We ran MACE-MPA-0 (machine-learned potential) on BaZrN2 (space group R-3m) (-1.6% biaxial strain in the (10-10) plane) and found that its energy relative to the unstrained cell is 7.714 meV/atom and its mean in-plane stress, positive in tension is -4.943 GPa.
When double perovskite Ba2MgUO6 (+2% biaxial strain in the (111) plane) is calculated with PBEsol, the energy relative to the unstrained cell is 7.820 meV/atom and the mean in-plane stress, positive in tension is 4.180 GPa.
When BaSiO3 (space group P212121) (-3.6% biaxial strain in the (100) plane, other dimensions held) is calculated with rigid-ion Morse (force field), the energy relative to the unstrained cell is 13.64 meV/atom and the mean in-plane stress, positive in tension is -3.984 GPa.
We ran LDA on CuHg2AlTe4 (space group Pmn21) (-3% uniaxial strain along [100]) and found that its energy relative to the unstrained cell is 4.737 meV/atom and its uniaxial stress, positive in tension is -1.671 GPa.
When Cd6S2Se3Te (space group Pm) (-0.8% uniaxial strain along [001]) is calculated with Stillinger-Weber (force field), the energy relative to the unstrained cell is 0.468 meV/atom and the uniaxial stress, positive in tension is -0.689 GPa.
We ran PBEsol on In5GaSb6 (space group C222) (+2% biaxial strain in the (010) plane) and found that its energy relative to the unstrained cell is 4.537 meV/atom and its mean in-plane stress, positive in tension is 1.111 GPa.
We ran MACE-MPA-0 (machine-learned potential) on VSiC2 (space group P3m1) (+0.5% uniaxial strain along [11-20]) and found that its energy relative to the unstrained cell is 0.199 meV/atom and its uniaxial stress, positive in tension is 1.157 GPa.
When Mg2ZnHgSe4 (space group Cm) (+2% uniaxial strain along [100], other dimensions held) is calculated with BEEF-vdW, the energy relative to the unstrained cell is 2.495 meV/atom and the uniaxial stress, positive in tension is 1.488 GPa.
We ran MACE-MPA-0 (machine-learned potential) on AgInSeTe (space group R3m) (+2.4% biaxial strain in the (0001) plane, other dimensions held) and found that its energy relative to the unstrained cell is 11.03 meV/atom and its mean in-plane stress, positive in tension is 2.168 GPa.
We ran PET-OMAD-S (machine-learned potential) on TiPt2Al5 (space group I4/mmm) (+2.4% uniaxial strain along [100], other dimensions held) and found that its energy relative to the unstrained cell is 4.674 meV/atom and its uniaxial stress, positive in tension is 4.138 GPa.
We ran MACE-MPA-0 (machine-learned potential) on wurtzite-stannite Cu2HgGeS4 (space group Pmn21) (+1.5% biaxial strain in the (010) plane) and found that its energy relative to the unstrained cell is 2.924 meV/atom and its mean in-plane stress, positive in tension is 1.514 GPa.
When SrCaCu2As2 (space group P-3m1) (-1.5% uniaxial strain along [0001]) is calculated with r2SCAN, the energy relative to the unstrained cell is 1.234 meV/atom and the uniaxial stress, positive in tension is -1.281 GPa.
We ran PBEsol on Ca2MoSeO8 (space group I-4) (+5.4% shear strain between [110] and [001]) and found that its energy relative to the unstrained cell is 4.067 meV/atom and its shear stress is 1.911 GPa.
We ran PBEsol on TaNbO5 (space group Cm) (+1.5% shear strain between [001] and [010]) and found that its energy relative to the unstrained cell is 0.249 meV/atom and its shear stress is 0.295 GPa.
We ran PET-OMat-S (machine-learned potential) on SrFeCr2O8 (space group P-3m1) (+1% uniaxial strain along [11-20]) and found that its energy relative to the unstrained cell is 0.283 meV/atom and its uniaxial stress, positive in tension is 0.634 GPa.
We ran r2SCAN on La3NbO7 (space group Cmcm) (+2.4% uniaxial strain along [010]) and found that its energy relative to the unstrained cell is 3.339 meV/atom and its uniaxial stress, positive in tension is 3.194 GPa.
When Ti2ZnGa (space group P4/mmm) (+3.6% biaxial strain in the (001) plane, other dimensions held) is calculated with PET-OMat-S (machine-learned potential), the energy relative to the unstrained cell is 26.39 meV/atom and the mean in-plane stress, positive in tension is 7.091 GPa.
When Mg3S2Te (space group P-3m1) (-2% uniaxial strain along [11-20]) is calculated with r2SCAN, the energy relative to the unstrained cell is 3.060 meV/atom and the uniaxial stress, positive in tension is -2.427 GPa.
We ran PET-OMAD-S (machine-learned potential) on cubic CsPbCl3 (+1% uniaxial strain along [110]) and found that its energy relative to the unstrained cell is 0.184 meV/atom and its uniaxial stress, positive in tension is 0.163 GPa.
We ran PET-MAD-S 1.6 (machine-learned potential) on KBrCl6 (space group C2/m) (+4.5% shear strain between [100] and [010]) and found that its energy relative to the unstrained cell is 0.615 meV/atom and its shear stress is 0.133 GPa.
When fcc Ir (space group Fm-3m) (+3% shear strain between [110] and [001]) is calculated with PET-OMat-S (machine-learned potential), the energy relative to the unstrained cell is 10.24 meV/atom and the shear stress is 7.572 GPa.
When In9GaPb2 (space group P4/mmm) (+1% biaxial strain in the (010) plane) is calculated with r2SCAN (remark: doubtful: the k-mesh, or the interpolation on it, may be too coarse), the energy relative to the unstrained cell is 1.003 meV/atom and the mean in-plane stress, positive in tension is 0.511 GPa.
When thortveitite-type In2Ge2O7 (space group C2/m) (-2.4% biaxial strain in the (100) plane) is calculated with r2SCAN, the energy relative to the unstrained cell is 9.626 meV/atom and the mean in-plane stress, positive in tension is -4.674 GPa.
We ran MACE-MPA-0 (machine-learned potential) on Ni3P (space group I-4) (+2.4% uniaxial strain along [001], other dimensions held) and found that its energy relative to the unstrained cell is 4.899 meV/atom and its uniaxial stress, positive in tension is 5.718 GPa.